Simulation summary

r²SCAN gives the V_W–Cl complex in W2C in P-31m, No. 162 (remark: not checked against measurements) a base-10 logarithm of the number of vacancies per host atom needed to bind half of the chlorine atoms at 100 °C of -52.0, a base-10 logarithm of the number of vacancies per host atom needed to bind half of the chlorine atoms at 400 °C of -29.1 and a base-10 logarithm of the number of vacancies per host atom needed to bind half of the chlorine atoms at 800 °C of -18.5.